First-principles data

## monoclinic C6H5Ag2BrO5S [P21/c]
r²SCAN+rVV10 results
hole effective mass along [001]: 1.2 m0
hole mass along the b-axis: 3.5 m0

## monoclinic C5H3CoN8NaO2 [C2/c]
r²SCAN+rVV10 results
hole effective mass along [001]: 5.0 m0